An ordered monolayer of the phosphonic acid C7H9O3P (R-PO(OH)2 → RPO3H* + H*, R = benzyl, H* on a surface anion) on pristine (110) surface of rutile TiO2 (2.61 molecules per nm², 1 per cell) was studied in rev-vdW-DF2 (remark: this kind of calculation missed its lab check; sensitive to the slab's thickness), where its monolayer thickness (from the uncoated surface's top atom to the molecules', not counting H) equals 5.6 Å.

Within rev-vdW-DF2, an ordered monolayer of the thiol C6H5F9S (R-SH → RS* + H*, R = 1H,1H,2H,2H-perfluorohexyl, H* on a surface anion) on bare monoclinic ZrO2(-111) (3.38 molecules per nm², 3 per cell) (remark: this kind of calculation missed its lab check; protons moved, so the layer isn't quite the equation's product) is found to have a monolayer thickness (from the uncoated surface's top atom to the molecules', not counting H) of 8.1 Å.

An ordered monolayer of the carboxylic acid C7H5F9O2 (R-COOH → RCOO* + ½ H2, R = 1H,1H,2H,2H-perfluorohexyl) on clean Au(111) (2.29 molecules per nm², 1 per cell) was studied in rev-vdW-DF2 (remark: this kind of calculation missed its lab check; without the herringbone reconstruction), where its monolayer thickness (from the uncoated surface's top atom to the molecules', not counting H) equals 7.2 Å.

Within rev-vdW-DF2, an ordered monolayer of the phosphonic acid C8H19O3P (R-PO(OH)2 → RPO3H* + ½ H2, R = octyl) on clean Rh(111) (3.22 molecules per nm², 1 per cell) (remark: this kind of calculation missed its lab check) is found to have a monolayer thickness (from the uncoated surface's top atom to the molecules', not counting H) of 9.2 Å.

An ordered monolayer of the phosphonic acid C12H27O3P (R-PO(OH)2 → RPO3H* + H*, R = dodecyl, H* on a surface anion) on pristine (110) surface of rutile GeO2 (2.8 molecules per nm², 1 per cell) was studied in rev-vdW-DF2 (remark: this kind of calculation missed its lab check; sensitive to the slab's thickness), where its monolayer thickness (from the uncoated surface's top atom to the molecules', not counting H) equals 9.6 Å.

An ordered monolayer of the carboxylic acid C19H38O2 (R-COOH → RCOO* + H*, R = octadecyl, H* on a surface anion) on clean AlN(10-10) surface (2.59 molecules per nm², 2 per cell) was studied in rev-vdW-DF2 (remark: this kind of calculation missed its lab check), where its monolayer thickness (from the uncoated surface's top atom to the molecules', not counting H) equals 13.2 Å.

An ordered monolayer of the carboxylic acid C13H26O2 (R-COOH → RCOO* + ½ H2, R = dodecyl) on bare Ni(111) (4.81 molecules per nm², 1 per cell) was studied in rev-vdW-DF2 (remark: this kind of calculation missed its lab check), where its monolayer thickness (from the uncoated surface's top atom to the molecules', not counting H) equals 15.5 Å.

An ordered monolayer of the carboxylic acid C19H38O2 (R-COOH → RCOO* + ½ H2, R = octadecyl) on clean Co(0001) (3.81 molecules per nm², 1 per cell) was studied in rev-vdW-DF2 (remark: this kind of calculation missed its lab check), where its monolayer thickness (from the uncoated surface's top atom to the molecules', not counting H) equals 18.5 Å.

An ordered monolayer of the carboxylic acid C11H5F17O2 (R-COOH → RCOO* + ½ H2, R = 1H,1H,2H,2H-perfluorodecyl) on bare Ti(0001) (2.25 molecules per nm², 1 per cell) was studied in rev-vdW-DF2 (remark: this kind of calculation missed its lab check; r2SCAN+rVV10's magnetism here may be an artefact; a carboxylate has bent over, and binds through its carbon too; without spin, though the layer may be magnetic), where its monolayer thickness (from the uncoated surface's top atom to the molecules', not counting H) equals 10.4 Å.

Within rev-vdW-DF2, an ordered monolayer of the thiol C6H6S (R-SH → RS* + H*, R = phenyl, H* on a surface anion) on clean RuO2(110) surface (3.4 molecules per nm², 2 per cell) (remark: this kind of calculation missed its lab check; r2SCAN+rVV10's magnetism here may be an artefact; without spin, though the layer may be magnetic) is found to have a monolayer thickness (from the uncoated surface's top atom to the molecules', not counting H) of 4.2 Å.

Within rev-vdW-DF2, an ordered monolayer of the phosphonic acid C12H27O3P (R-PO(OH)2 → RPO3H* + ½ H2, R = dodecyl) on clean Cu(110) (3.19 molecules per nm², 2 per cell) (remark: this kind of calculation missed its lab check) is found to have a monolayer thickness (from the uncoated surface's top atom to the molecules', not counting H) of 12.1 Å.

Within rev-vdW-DF2, an ordered monolayer of the thiol C18H38S (R-SH → RS* + ½ H2, R = octadecyl) on clean Al(111) (4.84 molecules per nm², 1 per cell) (remark: this kind of calculation missed its lab check) is found to have a monolayer thickness (from the uncoated surface's top atom to the molecules', not counting H) of 21.2 Å.